Simulation summary

At the r2SCAN+D3(BJ) level, cubic cadmium selenide (F-43m, cubic) shows a shear modulus (Hill average) of 14.81 GPa, a Young's modulus (Hill average) of 40.74 GPa, an elastic constant C11 of 65.36 GPa, an elastic constant C12 of 49.26 GPa, an elastic constant C44 of 22.25 GPa and a Poisson's ratio (Hill average) of 0.376. In experiments on CdSe (F-43m), the Young's modulus is 53 GPa (film, on GaSb (211)B substrate, nanoindentation). In experiments on CdSe (P63mc), the shear modulus is 15.3 GPa and the Poisson's ratio is 0.37.